- monoclinic ZnCu2Si2 [C2/m, no. 12], +1% biaxial strain in the (001) plane: HSE06 (remark: doubtful) energy relative to the unstrained cell 1.554 meV/atom
- tetragonal Ni5Fe [P4/mmm, no. 123], +3% biaxial strain in the (001) plane: PET-OMat-S (machine-learned potential) energy relative to the unstrained cell 12.11 meV/atom, mean in-plane stress, positive in tension 5.488 GPa
- BaCa2Sn [Cmcm], +1.6% biaxial strain in the (001) plane: MACE-MPA-0 (machine-learned potential) (remark: doubtful: it relaxed to a cell whose proportions differ from the given one's by over 8%) energy relative to the unstrained cell 2.730 meV/atom, mean in-plane stress, positive in tension 0.656 GPa
- stannite HgCu2GeS4, +1% biaxial strain in the (100) plane: LDA energy relative to the unstrained cell 1.004 meV/atom, mean in-plane stress, positive in tension 0.852 GPa
- orthorhombic ordered Sn0.25Ge0.75Se0.75Te0.25 [Amm2, no. 38], +2% biaxial strain in the (100) plane: PBEsol energy relative to the unstrained cell 5.459 meV/atom, mean in-plane stress, positive in tension 1.833 GPa
- rhombohedral VTiN2 [R-3m, no. 166], -2.25% biaxial strain in the (0001) plane: GFN1-xTB (tight binding) energy relative to the unstrained cell 10.70 meV/atom, mean in-plane stress, positive in tension -9.997 GPa
- rhombohedral Y4Ba3O9 [R3, no. 146], -1.2% biaxial strain in the (0001) plane: PET-MAD-S 1.6 (machine-learned potential) (remark: doubtful) energy relative to the unstrained cell 3.526 meV/atom, mean in-plane stress, positive in tension -2.822 GPa
- orthorhombic Au4HfScSi2 [Amm2, no. 38], -2.4% biaxial strain in the (001) plane, other dimensions held: SevenNet-l3i5 (machine-learned potential) energy relative to the unstrained cell 20.94 meV/atom, mean in-plane stress, positive in tension -8.416 GPa